First-principles data

1. MeCpH adsorbed on Al-terminated D023-ZrAl3(110), MeCpH: 1-methylcyclopentadiene: r²SCAN+rVV10//rev-vdW-DF2 (remark: the same calculation in rev-vdW-DF2 missed its lab check on binding energies) ΔG_ads (harmonic approximation, 200 °C, 10 Pa) 0.22 eV, ΔG_ads (harmonic approximation, 300 °C, 10 Pa) 0.50 eV, ΔG_ads (harmonic approximation, 400 °C, 10 Pa) 0.77 eV
2. Al(C2H5)2Cl on the Al-terminated (001) surface of θ-phase CuAl2: RPBE//rev-vdW-DF2 (remark: the same calculation in rev-vdW-DF2 missed its lab check on binding energies) ΔG_ads (harmonic approximation, 200 °C, 10 Pa) 0.81 eV, ΔG_ads (harmonic approximation, 300 °C, 10 Pa) 1.07 eV, ΔG_ads (harmonic approximation, 400 °C, 10 Pa) 1.33 eV
3. AlF2I on Al-terminated Ni2Al3(10-11): optB88-vdW//rev-vdW-DF2 (remark: the same calculation in rev-vdW-DF2 missed its lab check on binding energies) ΔG_ads (harmonic approximation, 200 °C, 10 Pa) -1.47 eV, ΔG_ads (harmonic approximation, 300 °C, 10 Pa) -1.21 eV, ΔG_ads (harmonic approximation, 400 °C, 10 Pa) -0.95 eV
4. AlCl on Al-terminated NiAl(100): RPBE//rev-vdW-DF2 (remark: the same calculation in rev-vdW-DF2 missed its lab check on binding energies) ΔG_ads (harmonic approximation, 200 °C, 10 Pa) -1.29 eV, ΔG_ads (harmonic approximation, 300 °C, 10 Pa) -1.06 eV, ΔG_ads (harmonic approximation, 400 °C, 10 Pa) -0.83 eV